{"formula": "β-(Al₀.₁₂₅Ga₀.₈₇₅)₂O₃/β-AlGaO₃ heterostructure, strained to β-AlGaO₃ (001)", "xc": "a dielectric-dependent hybrid+SOC", "conduction band step from β-(Al0.125Ga0.875)2O3 to β-AlGaO3 [eV]": 0.786, "calculated bandgap of β-(Al0.125Ga0.875)2O3 [eV]": 5.45, "calculated bandgap of β-AlGaO₃ [eV]": 6.35}